## Ti(NMe2)4 adsorbed on Si(100)-(2×1), with one H on each dimer atom, coverage 0.85 per nm², intact
r²SCAN+rVV10 results
remark: not checked against measurements
energy of adsorption, negative when adsorption is favorable: -0.63 eV

## a-In–Ga–Zn–O with cation ratio In:Ga:Zn = 4:2:3, H atom (of a hydroxyl; nearest O at 0.975 and 1.88 Å; its O has Zn at 2.12 Å (which has 4 O), In at 2.22 Å (6 O), In at 2.38 Å (4 O)) at interstitial H (charge -1; as a hydroxyl; nearest metals Zn at 2.7 Å, Ga at 2.7 Å, Zn at 2.7 Å, In at 2.8 Å and In at 3.0 Å)
HSE06 on r²SCAN geometries results
remark: such values missed their lab check, which had only other elements; a learned potential made the glass; metals trap two of the electrons, and in HSE06 such forms are almost never as stable as charge +1; includes a lasting rearrangement of the glass
²H quadrupolar coupling constant (C_Q): 0.263 MHz
η<sub>Q</sub>: 0.04